Simulation summary

La2FeGaO6 [P21/c, #14] by r²SCAN+U → average iron spin moment with its induced spin polarisation included 5 μ_B
TaWZn4 [F-43m] by r2SCAN meta-GGA → Fermi-level density of states 0.33 per eV per atom
Ir5Sn6Bi [I4mm, #107], tin-119 Mössbauer spectra by r2SCAN meta-GGA → average isomer shift relative to CaSnO3 or SnO2 1.69 mm/s
AsTe2 [Pnma, #62] by r²SCAN+rVV10 → principal EFG component Vzz at the As site -7.76 ×10²¹ V/m², (Vxx − Vyy)/Vzz at the As site 0.21, magnitude of e²qQ/h at the As site 58.4 MHz, frequency of the uppermost As NQR line 29.4 MHz
Ti5NbRh4 [P4/mmm, #123] by r2SCAN meta-GGA → L* 75, a* coordinate in CIELAB color space 3, b* 1, C* (CIELAB color) 3
BaPt2P2 [I4/mmm, #139] by r2SCAN meta-GGA → N(EF) including spin-orbit coupling 0.46 per eV per atom
HfGeSe4 [Cmc21, #36] by r²SCAN+rVV10 → C44 16.4 GPa, C55 28.3 GPa, C66 16.7 GPa
SrLaAgSe3 [Cmcm] by r²SCAN+rVV10 → V/N 27.2 Å³ per atom
Ti2Sn(PO4)3 [R-3c, #167] by r²SCAN+U → net magnetization 0.049 T
SrAl4O7 (strontium dialuminate) [Pmn21, #31] by r²SCAN shifted to the HSE06 gap → absorption threshold for vertical transitions at α = 1 μm⁻¹ 6.27 eV, calculated offset of the absorption onset above the band gap 0.50 eV, absorption threshold for vertical transitions at α = 10 μm⁻¹ 7.05 eV, coefficient of direct absorption for 589 nm light 0.00 per μm, ideal PCE at 0.5 μm absorber thickness (direct transitions only) 0.0 %
Sr2CaAg9 [R-3m] by r2SCAN meta-GGA → V/N 22.3 Å³ per atom
FeNi14Ru [Amm2] by r2SCAN meta-GGA → ΔHf 0.03 eV per atom
NiGeSe [P21/c, #14] by r2SCAN meta-GGA → principal EFG component Vzz at the Ni site -0.71 ×10²¹ V/m², (Vxx − Vyy)/Vzz at the Ni site 0.56, magnitude of e²qQ/h at the Ni site 2.78 MHz, frequency of the uppermost Ni NQR line 1.46 MHz, principal EFG component Vzz at the Ge site 10.7 ×10²¹ V/m², (Vxx − Vyy)/Vzz at the Ge site 0.44
LaTi3O7 [P21/m] by r²SCAN+U → effective mass of holes in the b direction 6.0 m₀, hole band mass in a direction inclined at 16° to [100] 30 m₀
Sr8Ag2Au [C2/m] by r2SCAN meta-GGA → calculated Eg^SOC 0.00 eV
AuTeI3 [P1] by r²SCAN+rVV10 → calculated SOC-corrected minimum direct gap 0.89 eV